First-principles data

Crystal, Space group, System, Theory, Remark, Result
ordered InAs0.75P0.25, P-43m, (001) in-plane biaxial strain of +0.8%, GFN1-xTB (tight binding), -, E_strained − E_unstrained 0.476 meV per atom; mean in-plane stress (negative in compression) 0.373 GPa
MnFe4, I4/mmm, -, LDA (VWN), doubtful, calculated VBM–CBM gap 0.0 eV